Relaxed structures from a DFT study of these cases:
- a Si dangling bond (backed by two Si and one O) with added CH3 near the interface of HfO2/SiO2 on Si(001)
- a Si dangling bond (backed by two Si and one O) near the interface of HfO2/SiO2 on Si(001)

They can include metastable forms and reference structures, such as a clean host or a free molecule. Learned potentials proposed many of the starting structures, and made any amorphous part.

A periodic cell (CH6Hf33O130Si122), relaxed in HSE06:
292
Lattice="10.8885 0 0 0 10.8885 0 1.0762 -0.3654 37.9438" pbc="T T T"
O 2.935 8.22 0.035
O 2.868 2.704 0.152
O 8.301 8.111 0.213
Si 4.032 3.839 0.298
Si 9.456 9.251 0.276
Si 1.607 1.708 0.417
Si 1.944 6.99 0.402
Si 4.093 9.319 0.374
Si 7.199 6.955 0.504
Si 7.523 1.805 0.588
Si 9.191 3.567 0.636
Si 2.851 0.019 1.584
Si 0.212 8.116 1.565
Si 8.473 0.001 1.717
Si 5.672 2.768 1.663
Si 3.009 5.426 1.733
Si 5.614 8.16 1.745
Si 8.304 5.371 1.81
Si 0.111 2.731 1.86
Si 4.267 1.353 2.969
Si 9.766 6.776 3.019
Si 1.536 9.51 2.98
Si 7.019 9.547 3.04
Si 1.554 4.125 3.085
Si 4.33 6.773 3.131
Si 9.78 1.269 3.193
Si 6.922 4.088 3.164
Si 5.623 0.006 4.377
Si 2.926 2.708 4.377
Si 8.347 2.687 4.434
Si 0.207 5.466 4.444
Si 2.906 8.169 4.378
Si 8.387 8.151 4.374
Si 5.635 5.445 4.538
Si 0.26 10.81 4.482
Si 1.6 1.347 5.784
Si 6.976 1.342 5.772
Si 4.245 4.055 5.801
Si 9.726 4.07 5.773
Si 1.563 6.827 5.776
Si 7.046 6.818 5.805
Si 4.278 9.523 5.755
Si 9.732 9.479 5.787
Si 8.36 -0.02 7.103
Si 0.209 2.708 7.125
Si 5.633 2.708 7.131
Si 2.905 5.453 7.126
Si 5.652 8.175 7.133
Si 2.946 -0.003 7.153
Si 8.386 5.431 7.157
Si 11.088 8.139 7.155
Si 9.71 1.344 8.467
Si 4.309 1.36 8.515
Si 1.556 4.098 8.481
Si 6.993 4.064 8.489
Si 4.286 6.792 8.483
Si 9.738 6.79 8.528
Si 1.564 9.51 8.489
Si 7.023 9.531 8.492
Si 11.051 -0.038 9.816
Si 8.343 2.691 9.841
Si 2.95 2.769 9.824
Si 5.642 5.429 9.848
Si 2.945 8.164 9.847
Si 5.691 0.008 9.858
Si 11.094 5.426 9.874
Si 8.362 8.162 9.865
Si 1.556 1.364 11.058
Si 9.678 4.07 11.183
Si 1.58 6.806 11.206
Si 6.982 6.801 11.207
Si 4.35 9.521 11.186
Si 7.022 1.344 11.276
Si 4.311 4.091 11.259
Si 9.701 9.522 11.253
Si 2.964 0.074 12.386
Si 11.056 2.64 12.416
Si 5.672 2.717 12.642
Si 2.963 5.505 12.591
Si 8.334 5.45 12.557
Si 5.676 8.167 12.617
Si 11.105 8.161 12.563
Si 8.326 -0.054 12.681
Si 1.525 4.029 13.688
Si 1.665 9.595 13.73
Si 4.274 1.301 13.915
Si 9.78 1.311 13.911
Si 9.726 6.805 13.913
Si 7.007 4.112 14.009
Si 4.251 6.909 14.036
Si 7 9.466 14.137
Si 2.618 2.51 15.047
Si 10.929 5.168 15.045
Si 0.557 0.176 15.144
Si 8.719 2.958 15.167
Si 3.278 8.767 15.202
Si 5.093 10.387 15.215
Si 5.852 5.758 15.297
Si 8.239 7.837 15.448
O 1.562 1.385 15.58
O 9.834 4.074 15.643
O 7.06 6.757 15.747
H 0.825 5.79 16.133
O 3.036 3.328 16.387
O 8.169 2.191 16.5
O 11.206 10.248 16.548
H 5.37 -0.074 16.616
O 5.119 5.401 16.707
O 2.498 8.66 16.674
O 8.91 8.095 16.934
Si 1.291 9.368 17.52
Si 2.579 3.389 17.936
O 6.47 3.546 17.887
Si 7.859 2.724 17.994
O 10.038 5.928 17.982
O 1.063 3.995 18.068
Si 5.31 4.646 18.112
Si 9.792 7.517 18.179
O 11.229 8.255 18.204
O 9.217 3.492 18.474
O 2.658 1.909 18.552
O 3.821 4.21 18.611
Si 10.496 4.508 18.633
O 1.965 10.27 18.683
O 7.463 1.514 18.962
O 5.937 5.568 19.287
Si 2.059 0.772 19.51
O 9.024 7.765 19.615
O 11.444 1.276 19.883
O 6.66 10.094 19.974
Si 7.528 0.562 20.25
O 10.705 4.745 20.205
O 9.12 0.271 20.448
Si 6.374 5.202 20.804
O 2.925 0.613 20.858
Si 10.385 1.046 21.053
O 7.814 4.551 21.09
Si 9.198 8.003 21.213
Hf 5.993 8.815 21.297
O 5.269 4.181 21.441
O 6.367 6.677 21.497
O 7.067 1.227 21.637
O 10.355 8.962 21.61
O 3.244 5.787 21.672
Hf 9.709 4.482 21.821
O 10.03 2.431 21.893
O 4.147 8.255 21.878
O 7.85 8.572 22.029
O 9.313 6.591 22.061
O 2.844 3.177 22.175
Si 3.88 4.397 22.199
O 1.554 7.73 22.153
O 11.039 0.299 22.334
Si 3.014 7.216 22.373
O 5.413 10.279 22.578
Hf 3.13 1.063 22.771
O 11.271 4.827 23.148
Hf 0.695 9.26 23.128
Hf 7.574 6.656 23.319
O 2.592 9.987 23.281
Hf 6.575 0.871 23.526
O 4.886 1.959 23.573
O 1.58 1.844 23.72
O 6.465 5.034 23.827
Hf 10.433 1.568 23.949
O 3.835 4.628 23.852
O 8.85 4.89 23.944
O 8.402 2.009 24.003
O 3.346 7.239 24.045
O 5.877 7.633 24.04
Hf 4.44 9.22 24.127
Hf 1.838 3.855 24.177
Hf 10.42 6.058 24.726
O 11.457 7.855 24.661
O 10.637 10.638 24.735
O 8.722 7.463 24.778
O 6.216 10.179 24.897
Hf 7.495 3.633 25.015
Hf 5.039 5.945 24.991
O 3.709 0.355 25.07
O 11.001 3.088 25.259
O 6.57 1.703 25.527
O 1.371 5.51 25.453
Hf 4.533 2.213 25.706
O 2.71 3.031 25.892
O 5.58 4.033 25.934
Hf 2.152 7.342 26.01
O 3.706 8.798 26.026
O 6.693 6.296 26.33
O 3.75 6.052 26.508
O 8.607 9.792 26.519
O 9.784 6.023 26.603
Hf 6.825 -0.22 26.756
Hf 8.299 7.605 26.78
Hf 10.527 10.452 26.789
O 1.457 0.797 26.86
O 7.983 3.78 26.91
O 1.281 9.146 26.873
Hf 3.02 10.494 26.913
O 9.93 1.48 27.047
Hf 0.937 2.735 27.161
O 4.69 0.925 27.35
O 6.506 8.85 27.568
Hf 6.509 4.945 27.898
O 9.975 7.959 28.017
O 1.937 6.924 28.065
O 7.259 1.165 28.184
O 10.386 3.94 28.2
O 2.242 3.813 28.319
Hf 8.872 2.525 28.378
O 4.908 3.707 28.474
Hf 3.378 5.497 28.491
O 8.025 6.2 28.545
Hf 9.958 5.886 28.744
O 5.217 6.425 28.847
O 2.776 9.737 28.875
O 10.624 10.352 28.87
Hf 0.833 8.536 28.976
Hf 5.595 1.906 29.204
O 0.928 1.893 29.36
O 7.298 3.492 29.41
Hf 5.771 8.361 29.399
O 5.403 10.51 29.654
O 3.732 1.531 29.903
O 11.064 6.965 30.111
Hf 2.362 2.999 30.2
O 9.272 1.898 30.265
O 2.899 5.135 30.376
O 7.379 8.247 30.387
Hf 3.607 10.389 30.528
Hf 10.897 0.512 30.58
O 9.546 4.673 30.756
O 4.42 8.51 30.908
O 0.913 9.383 30.884
O 5.858 2.519 31.248
Hf 7.932 3.269 31.397
O 1.95 0.868 31.607
O 1.071 3.714 31.658
Si 10.592 4.523 31.965
Si 7.721 8.436 31.951
O 3.516 3.414 32.06
O 7.082 4.948 32.094
Hf 11.168 7.892 32.144
O 9.181 7.873 32.2
O 9.889 0.122 32.275
O 2.408 7.241 32.268
O 7.477 9.978 32.341
Si 4.833 2.623 32.516
Hf 2.524 5.213 32.457
O 7.827 1.736 32.63
O 11.253 5.84 32.608
O 3.219 9.865 32.712
O 6.521 7.615 32.771
Si 8.425 0.279 32.93
O 4.253 1.146 32.885
Si 2.746 0.499 32.997
O 4.744 5.98 32.952
Hf 4.063 7.978 32.975
O 9.796 3.619 33.084
Si 6.392 5.965 33.103
O 5.428 3.335 33.856
O 11.186 8.73 33.942
O 1.925 0.804 34.315
O 2.445 5.223 34.416
O 7.198 5.861 34.518
O 8.291 0.114 34.554
Si 10.011 3.471 34.74
O 3.428 7.625 34.834
O 11.526 2.905 35.097
O 3.497 2.537 35.345
O 8.808 2.555 35.257
O 9.657 4.941 35.293
O 9.26 7.48 35.262
Si 5.117 2.816 35.385
Si 2.447 6.463 35.449
Si 10.758 8.149 35.374
O 6.226 1.612 35.52
Si 1.964 1.965 35.457
Si 8.494 6.073 35.487
Si 7.838 1.292 35.56
O 11.832 6.998 35.729
H 6.04 8.435 36.144
H 5.328 10.062 36.102
O 5.428 3.807 36.642
O 10.804 9.213 36.629
C 5.946 9.38 36.685
H 6.937 9.809 36.802
O 1.872 1.261 36.911
O 2.843 5.873 36.912
O 7.868 5.989 36.981
O 8.19 0.84 37.059
H 10.729 3.617 37.24
